When AlScSe3 (#40) is calculated with r2SCAN+rVV10, the electrons per atom (filled shells, Sc 3d) is 1.6, the electrons per atom (filled shells, Al 3p) is 1.7, the electrons per atom (filled shells, Se 4p) is 4.7 and the band centre from the valence band top (filled shells, Se 4p) is -2.14 eV.
When RhInSr2O6 (#225) is calculated with r²SCAN, the electrons per atom (filled shells, In 5s) is 0.4, the band centre from the Fermi level (filled shells, In 5s) is -6.86 eV, the electrons per atom (filled shells, In 5p) is 0.7, the band centre from the Fermi level (filled shells, In 5p) is -4.48 eV, the electrons per atom (filled shells, Rh 4d) is 6.6 and the band centre from the Fermi level (filled shells, Rh 4d) is -4.46 eV.
When UOBr3 (uranium oxytribromide) (#136) is calculated with r2SCAN+rVV10, the electrons per atom (filled shells, U 6d) is 1.8, the band centre from the valence band top (filled shells, U 6d) is -3.19 eV, the electrons per atom (filled shells, U 5f) is 2.7, the band centre from the valence band top (filled shells, U 5f) is -1.35 eV, the electrons per atom (filled shells, O 2p) is 4.4 and the band centre from the valence band top (filled shells, O 2p) is -3.85 eV.
When Cu2Ca3Ge4 (#12) is calculated with r²SCAN, the electrons per atom (filled shells, Cu 3d) is 9.7, the band centre from the Fermi level (filled shells, Cu 3d) is -3.26 eV, the electrons per atom (filled shells, Ge 4s) is 1.6, the band centre from the Fermi level (filled shells, Ge 4s) is -8.53 eV, the electrons per atom (filled shells, Ge 4p) is 3.5 and the band centre from the Fermi level (filled shells, Ge 4p) is -2.59 eV.
When Sn4Au3MgBa2 (#115) is calculated with r²SCAN, the electrons per atom (filled shells, Ba 5p) is 6.0, the band centre from the Fermi level (filled shells, Ba 5p) is -13.71 eV, the electrons per atom (filled shells, Au 5d) is 9.7, the band centre from the Fermi level (filled shells, Au 5d) is -4.79 eV, the electrons per atom (filled shells, Sn 5s) is 1.7 and the band centre from the Fermi level (filled shells, Sn 5s) is -7.21 eV.
We ran r²SCAN on YMg5In6 (Immm) and found that its electrons per atom (filled shells, Y 4d) is 2.4, its band centre from the Fermi level (filled shells, Y 4d) is -1.98 eV, its electrons per atom (filled shells, In 5s) is 1.4, its band centre from the Fermi level (filled shells, In 5s) is -5.51 eV, its electrons per atom (filled shells, In 5p) is 2.7 and its band centre from the Fermi level (filled shells, In 5p) is -2.80 eV.
We ran r²SCAN on Zn3Pd2Sc3 (#189) and found that its electrons per atom (filled shells, Sc 3d) is 2.0, its band centre from the Fermi level (filled shells, Sc 3d) is -2.07 eV, its electrons per atom (filled shells, Pd 4d) is 9.3, its band centre from the Fermi level (filled shells, Pd 4d) is -3.92 eV, its electrons per atom (filled shells, Zn 3d) is 10 and its band centre from the Fermi level (filled shells, Zn 3d) is -7.28 eV.
When Ru2CeBa3O9 (#194) is calculated with r²SCAN, the electrons per atom (filled shells, Ru 4d) is 5.9, the band centre from the valence band top (filled shells, Ru 4d) is -4.04 eV, the electrons per atom (filled shells, O 2p) is 4.9 and the band centre from the valence band top (filled shells, O 2p) is -3.80 eV.